r²SCAN gives Sc3RhCu (space group Cmcm) a C_abs/V of a small sphere in water (400–700 nm) of 24 μm²/μm³ and a C_abs/V of a small sphere in water (700–1350 nm) of 6.9 μm²/μm³.

r²SCAN predicts that TiIrPtGa (space group I-4m2) has a C_abs/V of a small sphere in water (400–700 nm) of 7.7 μm²/μm³ and a C_abs/V of a small sphere in water (700–1350 nm) of 3.4 μm²/μm³.

r²SCAN gives Ag4InGa (space group Cmcm) a C_abs/V of a small sphere in water (400–700 nm) of 10 μm²/μm³ and a C_abs/V of a small sphere in water (700–1350 nm) of 2.8 μm²/μm³.

r²SCAN gives TaFe4Al (space group F-43m) a C_abs/V of a small sphere in water (400–700 nm) of 12 μm²/μm³ and a C_abs/V of a small sphere in water (700–1350 nm) of 3.8 μm²/μm³.

r²SCAN gives the K-Au compound K₂Au₃ (space group Immm) a C_abs/V of a small sphere in water (400–700 nm) of 22 μm²/μm³ and a C_abs/V of a small sphere in water (700–1350 nm) of 10 μm²/μm³.

r²SCAN predicts that Zr₆CO₂ (space group P3̄1m) has a C_abs/V of a small sphere in water (400–700 nm) of 15 μm²/μm³ and a C_abs/V of a small sphere in water (700–1350 nm) of 6.9 μm²/μm³.

r²SCAN gives Ce₂YN₃ (cerium yttrium nitride) (space group Immm) a C_abs/V of a small sphere in water (400–700 nm) of 13 μm²/μm³ and a C_abs/V of a small sphere in water (700–1350 nm) of 14 μm²/μm³.

r²SCAN predicts that the Ti-Nb-Ga compound Ti₃NbGa₂ (space group P4/mmm) has a C_abs/V of a small sphere in water (400–700 nm) of 13 μm²/μm³ and a C_abs/V of a small sphere in water (700–1350 nm) of 4.3 μm²/μm³.

r²SCAN predicts that the Hf-Mn-Ni compound Hf₃Mn₂Ni (space group P4/mmm) has a C_abs/V of a small sphere in water (400–700 nm) of 11 μm²/μm³ and a C_abs/V of a small sphere in water (700–1350 nm) of 4.7 μm²/μm³.

r²SCAN predicts that Y2Pd3Pt3 (space group Pmmm) has a C_abs/V of a small sphere in water (400–700 nm) of 9.6 μm²/μm³ and a C_abs/V of a small sphere in water (700–1350 nm) of 5.8 μm²/μm³.

r²SCAN gives HfTa5 (space group Cmmm) a C_abs/V of a small sphere in water (400–700 nm) of 21 μm²/μm³ and a C_abs/V of a small sphere in water (700–1350 nm) of 3.1 μm²/μm³.

r²SCAN predicts that Ca₂Ni₂Ge₃ (calcium nickel germanide) (space group Cmcm) has a C_abs/V of a small sphere in water (400–700 nm) of 15 μm²/μm³ and a C_abs/V of a small sphere in water (700–1350 nm) of 6.6 μm²/μm³.

r²SCAN gives BaSrZn2 (space group P4/mmm) a C_abs/V of a small sphere in water (400–700 nm) of 38 μm²/μm³ and a C_abs/V of a small sphere in water (700–1350 nm) of 6.9 μm²/μm³.

r²SCAN predicts that the Ac-Mg-In compound AcMg₆In₂ (space group P4/mmm) has a C_abs/V of a small sphere in water (400–700 nm) of 11 μm²/μm³ and a C_abs/V of a small sphere in water (700–1350 nm) of 3.1 μm²/μm³.

r²SCAN predicts that HfTiC (hafnium titanium carbide) (space group P3m1) has a C_abs/V of a small sphere in water (400–700 nm) of 14 μm²/μm³ and a C_abs/V of a small sphere in water (700–1350 nm) of 7.8 μm²/μm³.

r²SCAN gives Y₆Mg₂ON (space group Fm3̄m) a C_abs/V of a small sphere in water (400–700 nm) of 18 μm²/μm³ and a C_abs/V of a small sphere in water (700–1350 nm) of 6.9 μm²/μm³.

r2SCAN+rVV10 gives Sr₂RhN (strontium rhodium nitride) (space group P4/mmm) a C_abs/V of a small sphere in water (400–700 nm) of 38 μm²/μm³ and a C_abs/V of a small sphere in water (700–1350 nm) of 7.7 μm²/μm³.

r²SCAN gives HfNb₅C₆ (hafnium niobium carbide) (space group C2/m) a C_abs/V of a small sphere in water (400–700 nm) of 19 μm²/μm³ and a C_abs/V of a small sphere in water (700–1350 nm) of 7.6 μm²/μm³.

r²SCAN predicts that BaC₆ (barium carbide) (space group P6₃/mmc) has a C_abs/V of a small sphere in water (400–700 nm) of 54 μm²/μm³ and a C_abs/V of a small sphere in water (700–1350 nm) of 12 μm²/μm³.

r²SCAN predicts that Ti₅TaC₃ (titanium tantalum carbide) (space group C2/m) has a C_abs/V of a small sphere in water (400–700 nm) of 14 μm²/μm³ and a C_abs/V of a small sphere in water (700–1350 nm) of 6.7 μm²/μm³.

r²SCAN gives the Fe-Ru-Ir-Ga compound FeRuIrGa (space group F4̄3m) a C_abs/V of a small sphere in water (400–700 nm) of 8.6 μm²/μm³ and a C_abs/V of a small sphere in water (700–1350 nm) of 4.7 μm²/μm³.

r²SCAN gives the Zr-Cu-Zn compound Zr₃Cu₂Zn (space group P4/mmm) a C_abs/V of a small sphere in water (400–700 nm) of 18 μm²/μm³ and a C_abs/V of a small sphere in water (700–1350 nm) of 5.6 μm²/μm³.

r2SCAN+rVV10 predicts that Sn4As3Se (space group C2/m) has a C_abs/V of a small sphere in water (400–700 nm) of 8.2 μm²/μm³ and a C_abs/V of a small sphere in water (700–1350 nm) of 5.5 μm²/μm³.

r²SCAN predicts that the Nb-Mo-In compound Nb₁₄MoIn (space group P4/mmm) has a C_abs/V of a small sphere in water (400–700 nm) of 13 μm²/μm³ and a C_abs/V of a small sphere in water (700–1350 nm) of 3.2 μm²/μm³.